Computed values

AgHf14ZrO32 (silver hafnium zirconium oxide) (space group P1)
functional: PBE0
calculated band gap: 2.74 eV

tetragonal WSi2, (110)-oriented surface
functional: DFT (r2SCAN)
remark: on (110), next to W
barrier to splitting adsorbed H2 in r2SCAN: 0.08 eV
energy of H2's fragments side by side in r2SCAN: -0.70 eV
transition-state energy for splitting H2 in r2SCAN: -0.66 eV

Ag16Ta15TcO48 (space group P1)
functional: DFT (r2SCAN)
net magnetic moment: 0.00 μB/atom

AgAlP2Se6 (space group C2)
functional: r²SCAN+D4
formation energy: -0.39 eV/atom